DFT (r2SCAN) gives orthorhombic AlGaNSb [Pmm2] a V/N of 18.4 Å³ per atom. DFT (PBEsol) gives Zn2ZrTiO6 [C2/m] (remark: doubtful) a harmonic mean of the directional hole effective masses of 1.952 m₀. DFT (PBEsol) gives monoclinic NiFe3B4 [Cm] (uniaxially strained by +1% along [100]) a total magnetic moment per atom of 0.23 Bohr magnetons per atom. DFT (PBEsol) predicts that Ge2Sb2SeTe4 [Cm] (-1.6% biaxial strain in the (001) plane) has a maximum first-shell bond length around antimony of 3.118 Å and a perpendicular strain ε⊥ along the (001) normal of 0.743 %. DFT (PBEsol) predicts that orthorhombic MoW2Si6 [C222] ((010) biaxial strain, ε = -2%) has an a-axis lattice constant of 4.484 Å, a b-axis lattice constant of 8.025 Å, a c of 6.462 Å, a density ρ of 9.029 g cm⁻³, an average distance from each atom to its closest neighbor of 2.510 Å and a minimum first-shell distance around W of 2.528 Å. In experiments on In2NiS4 (Fd-3m), the density is 4.71 g/cm³ (spinel, 298 K) and a = 10.485 Å (inverse spinel). DFT (PBEsol) predicts that cubic In2NiS4 [Fd-3m] has a density ρ of 4.955 g cm⁻³, an average distance from each atom to its closest neighbor of 2.328 Å, an a-axis lattice constant of 10.38 Å and an avg. NN distance at the In site (6 neighbors) of 2.612 Å. MACE-MPA-0+D3(BJ) (machine-learned potential) gives Mg2SnSiN4 [I-4] (-3% biaxial strain in the (100) plane) a V/N of 12.0 Å³ per atom. PBE+U gives Ag5VF8 [C2] an a-axis lattice constant of 10.12 Å, a b-axis lattice constant of 7.406 Å, a c of 6.961 Å and a β (conventional cell) of 117.6 degrees. PW91 predicts that monoclinic Mo5W3N8 [Cm] has a calculated bandgap of 0.00 eV. MACE-MPA-0 (machine-learned potential) predicts that trigonal AlGa2As3 [P3m1] has a V/N of 23.5 Å³ per atom. DFT (PBE) gives BaSc2Si2O8 [P-3] (on the lattice of BaAl2Si2O8) a calculated bandgap of 4.69 eV. rVV10 gives orthorhombic AlGa2BN4 [Pmm2] an electron effective mass m* of 0.28 m₀. DFT (PBE) predicts that orthorhombic TaZr3Si8 [C222] has a mean density of states in a window of roughly ±0.4 eV centred on EF of 0.254 states/eV per atom. DFT (PBE) gives orthorhombic Mn4Se3Te [Pmm2] (uniaxially strained by -1.2% along [100]) an a-axis lattice constant of 3.811 Å, a b-axis lattice constant of 6.253 Å, a c of 6.710 Å, a density ρ of 6.068 g cm⁻³, an average distance from each atom to its closest neighbor of 2.672 Å and a minimum first-shell distance around Mn of 2.642 Å. DFT (PBE) predicts that Ba2Ti2Fe2As4O [I4/mmm] (+3.6% biaxial strain in the (001) plane) (remark: doubtful) has a mean density of states in a window of roughly ±0.4 eV centred on EF of 0.760 states/eV per atom, an E_strain of 28.03 meV per atom and a mean in-plane stress σ∥ (positive = tensile) of 6.124 GPa. Stillinger-Weber (force field) gives trigonal Zn2Cd4S3Se3 [P3m1] a C44 of 33.80 GPa, a Poisson's ratio (Hill) of 0.262, a polycrystalline longitudinal sound velocity of 4.701 km s⁻¹, a polycrystalline transverse sound velocity of 2.669 km s⁻¹ and a Debye temperature derived from elastic moduli of 304.1 K. DFT (LDA) predicts that orthorhombic Pb2Si2CGe3 [Cmm2] has a V/N of 21.9 Å³ per atom. DFT (PBEsol) gives SnSi2Ge3 [P3m1] (+2% biaxial strain in the (0001) plane) a perpendicular strain ε⊥ along the (0001) normal of -0.802 %. SevenNet-l3i5 (machine-learned potential) gives a 2D sheet of MoS2 (in-plane uniaxial ε = +1.5%, ⊥ shortest lattice translation, other dimensions kept constant) an E_strain of 2.275 meV per atom and a uniaxial membrane stress (negative in compression) of 1.637 N/m. DFT (r2SCAN) gives orthorhombic Sn8AuSb [C222] (under biaxial strain of -2.4% in the (001) plane, other dimensions fixed) (remark: doubtful: the k-mesh, or the interpolation on it, may be too coarse) a mean density of states in a window of roughly ±0.2 eV centred on EF of 0.472 states/eV per atom. DFT (PBEsol) predicts that tetragonal BiBaO2Br [I4mm] (uniaxially strained by -2% along [110]) has a calculated bandgap of 1.69 eV. Experiment gives SiC (hexagonal, P63mc) a band gap of 3.26 eV. DFT (PBE) gives 19H-SiC [P3m1] a calculated bandgap of 1.97 eV. HSE06@PBE gives tetragonal Al3GaIn2P6 [P-4m2] ((110) biaxial strain, ε = -3%) a calculated Eg^dir of 2.100 eV. PBE+D3(BJ) gives orthorhombic Mo3NbSe8 [Imm2] a density ρ of 7.017 g cm⁻³, an average distance from each atom to its closest neighbor of 2.538 Å, an a-axis lattice constant of 3.318 Å, a b-axis lattice constant of 25.14 Å, a c of 5.747 Å and an avg. NN distance at the Nb site (6 neighbors) of 2.567 Å. optB88-vdW gives Sn4SiSe10 [P-3m1] a formation enthalpy of -0.26 eV/atom. optB88-vdW predicts that monoclinic PtZrS4 [C2/m] (uniaxially strained by -1.6% along [001]) has an electron effective mass m* of 0.40 m₀. MACE-MPA-0 (machine-learned potential) predicts that cubic WAgO3 [Pm-3m] has a softest optical mode frequency at q = 0 (negative if unstable) of 65.01 cm⁻¹. HSEsol gives orthorhombic CuInO [Pma2] (remark: doubtful: the step to a band edge, which was taken from another method's bands, may not hold here) a calculated bandgap of 0.00 eV. Experimentally, unstrained NiS2 (Pa-3) has a band gap of 0.27 eV. DFT (PBEsol) predicts that pyrite-type NiS2 ((001) biaxial strain, ε = +1%) has a calculated bandgap of 0.00 eV. DFT (PBE) predicts that tetragonal Cs2ClBr [P4mm] ((001) biaxial strain, ε = -1%) has a V/N of 39.0 Å³ per atom. PET-OMat-S (machine-learned potential) gives tetragonal CuRuWTi [P4mm] a Hill-averaged shear modulus GH of 79.98 GPa, an E_VRH of 211.0 GPa, a C11 of 276.3 GPa, a C12 of 185.5 GPa, a C13 of 156.0 GPa and a C33 of 224.3 GPa. hybrid DFT (HSE06) predicts that tetragonal ZrSiSe [P4/nmm] (lattice fixed to that of ZrSiTe) has a calculated bandgap of 0.00 eV.